SnMg6O8 (space group Fm-3m, No. 225) was studied in HSE, where its ion-clamped dielectric constant equals 3.03, its index of refraction equals 1.74, its optical birefringence equals 0.000, its below-gap reflectance equals 0.073 and its αe equals 15.0 Å³ per formula unit.

Within r2SCAN+U, TiGeF6 (space group Fm-3m, No. 225) (remark: has imaginary modes) is found to have an ion-clamped dielectric constant of 2.77, an index of refraction of 1.67, an optical birefringence of 0.000, a below-gap reflectance of 0.062, an αe of 12.2 Å³ per formula unit and a highest infrared-active longitudinal optical mode frequency of 668 1/cm.

Within r2SCAN and r2SCAN+rVV10, MgXe2F16As2 (space group Pbam, No. 55) is found to have an ion-clamped dielectric constant of 2.10, a lattice contribution to the permittivity ε_latt of 1.98, an index of refraction of 1.45, an optical birefringence of 0.111, a below-gap reflectance of 0.034 and an αe of 21.3 Å³ per formula unit.

Pb4O2(SO4)(OH)2 (space group P-1) was studied in r2SCAN and r2SCAN+rVV10, where its ion-clamped dielectric constant equals 4.04, its lattice contribution to the permittivity ε_latt equals 11.9, its index of refraction equals 2.01, its optical birefringence equals 0.127, its below-gap reflectance equals 0.113 and its αe equals 27.3 Å³ per formula unit. As measured, it has a refractive index of 2.1 (powder).